HSE06 predicts that Eu(IO3)2 (C2/c) has a computed smallest direct band-gap energy Eg,dir of 0.95 eV. r2SCAN predicts that tetragonal TiNi₁₄Al (P4/mmm) has an EFG tensor eigenvalue Vzz for Ti of -1.33 ×10²¹ V/m², an asymmetry parameter η of the Ti EFG tensor of 0.00, an absolute value of the nuclear quadrupole coupling constant of titanium of 7.92 MHz, a highest ν_NQR(Ti) of 1.70 MHz and an EFG tensor eigenvalue Vzz for Al of 0.02 ×10²¹ V/m². r2SCAN predicts that hexagonal Cr₄GaGeC₂ (P6̄m2) has an average Bader charge of Cr of 1.07 e, an average Bader charge of Ga of -0.46 e, an average Bader charge of Ge of -0.64 e and an average Bader charge of C of -1.59 e. r2SCAN+rVV10 predicts that monoclinic C₈H₈N₂S₂ (P2₁/c) has a formation enthalpy of -0.05 eV atom⁻¹. r2SCAN shifted to the HSE06 gap gives o-phosphorus(V) oxide an a-axis refractive index at 589 nm of 1.57, a nb(589 nm) of 1.56 and a n (E ∥ c, λ = 589 nm) of 1.61. Experiment gives P2O5 (Fdd2) a refractive index of 1.545 (orthorhombic, at 589 nm, least principal value, metastable phase) and a refractive index of 1.545 (O-form, orthorhombic, at 589 nm, least principal value). r2SCAN predicts that triclinic Cs₂Li₂SiO₄ (P1̄) has an elastic stiffness C45 of -2.5 GPa, an elastic stiffness C46 of -1.0 GPa and an elastic stiffness C56 of -5.2 GPa. r2SCAN+rVV10 gives trigonal Ni₂SbTe (P3̄m1) a CIE 1976 lightness of 77, a CIELAB a* (+ red, − green) of 6, a colour coordinate b* of 5 and a C* value in CIELAB color space of 8. r2SCAN gives RhCu5Zn6 (Cmmm) an average Bader charge of Rh of -0.66 e, an average Bader charge of Cu of -0.12 e and an average Bader charge of Zn of 0.21 e. r2SCAN predicts that monoclinic CrAu₅ (C2/m) has a bulk modulus B0 of 145 GPa. r2SCAN gives tetragonal Sc₄Pd₄Pt₅ (I4/m) a small-sphere absorption in water over the 400–700 nm range of 13 μm²/μm³ and a small-sphere absorption in water over the 700–1350 nm range of 5.2 μm²/μm³. r2SCAN gives CsCl-type YCd an optical reflectivity R at 450 nm of 45 %, an optical reflectivity R at 550 nm of 48 %, an optical reflectivity R at 633 nm of 49 % and an optical reflectivity R at 650 nm of 49 %. r2SCAN predicts that tetragonal ScNb₄C₄ (I4/m) has a Drude plasma frequency of 3.87 eV, a r.m.s. Fermi speed of 6.08 ×10⁵ m/s, a bulk resistivity × electron mean free path of 20.5 ×10⁻¹⁶ Ω m², a plasma frequency along the direction where it is lowest of 2.83 eV, a maximum Drude plasma frequency of 5.37 eV and a ρλ along the most favorable axis of 11.4 ×10⁻¹⁶ Ω m². r2SCAN predicts that orthorhombic La₅RhGe₂ (Pbam) has a dNN(La–Rh) of 2.84 angstrom and a dNN(La–Ge) of 3.18 angstrom. r2SCAN gives monoclinic Hf₃CuBi (C2/m) a Bi 6p orbital occupancy per atom of 3.6 and a centroid of the occupied Bi 6p PDOS (EF = 0) of -3.41 eV. r2SCAN predicts that tetragonal Li₂HfAl₉ (P4/mmm) has a D(EF) of 0.29 per eV per atom. r2SCAN+rVV10 gives tetragonal germanium ditelluride (I4̄2d) a B/G of 1.71, a longitudinal acoustic velocity of 2.34 km s⁻¹, a transverse sound velocity of 1.34 km s⁻¹, a Debye sound velocity vD of 1.49 km s⁻¹, a Debye temperature θD of 137 K and a minimum lattice thermal conductivity of 0.27 W/(m K).